Computed values

With DFT-HSE06, we obtain for Sn_{Cr} (site 1 of 2) in CaCr2HfO6 (space group R3, #146) (site fraction 1/8) a calculated widest gap in the density of states around E_F of 3.270 eV, a calculated occupied-unoccupied gap of 0.000 eV, a total spin magnetic moment of the cell of 4 Bohr magnetons and a largest on-site spin moment of 3.085 Bohr magnetons.

With BLYP, we obtain for PtAl4Ge (space group P4/mmm, #123) (remark: doubtful: it includes the strain energy of another functional's geometry) a formation energy from the elements of -0.53 eV per atom.

Calculations on the (11-20) surface of Fe3Co2Ni (space group P3m1, #156) (film 6.1 angstroms in thickness) with HISS (remark: not the ground state; doubtful: it includes the strain energy of another functional's geometry) yield a surface energy γ of 1.16 J/m2.

With PET-OMat-S+D3(BJ) (machine-learned potential), we obtain for a neutral S vacancy (site 5 of 8) in MgCd4Zn3S8 (space group Cm) (32-atom cell, from the pure elements) a defect formation energy of 3.24 eV.

Calculations on Se_{Te} (site 3 of 3) in 1T'-TaTe2 (space group C2/m, #12) (site fraction 1/18) with rev-vdW-DF2 (remark: doubtful: it includes the strain energy of another functional's geometry) yield a ΔE_sub of -0.74 eV.

With DFT-HSE06, we obtain for the (100) surface of FePd2Ni5 (space group I4/mmm, #139) (film 3.6 angstroms in thickness) a work function of 4.54 eV.

Calculations on the (11-20) surface of GaAl4P2As3 (space group R3m) (5.9 Å film) with DFT (LDA) yield an E_vac − E_VBM of 5.60 eV.

Calculations on Si_{N} in tetragonal H6PNO4 (site fraction 1/4) with DFT-HSE06 yield a calculated widest gap in the density of states around E_F of 5.756 eV, a calculated occupied-unoccupied gap of 1.054 eV, a total spin magnetic moment of the cell of 1 Bohr magnetons and a largest on-site spin moment of 0.227 Bohr magnetons. Experimentally, undoped H6PNO4 (I-42d) has an optical gap of 6.8 eV (approximate one-photon absorption edge).

Calculations on the (101) surface of Hf4NiSi (space group P4/mcc) (8.0 Å film) with rMS-RPBEl yield a work function of 3.45 eV.

With DFT-PBEsol, we obtain for the (100) surface of CdHg4Se4Te (space group I-4m2, #119) (film 6.6 angstroms in thickness) an E_vac − E_VBM of 5.02 eV.

Calculations on the (010) surface of CaPtSi (space group P21/c, #14) (film 11.5 angstroms in thickness) with DFT-PBEsol yield a near-Fermi-level density of states (DOS, window half-width ≈ 0.2 eV) of 0.392 states/eV per atom.

With DFT-HSE06, we obtain for the (010) surface of Ba2GeO2Te2 (space group P21/m, #11) (film 12.8 angstroms in thickness) an E_vac − E_VBM of 5.49 eV.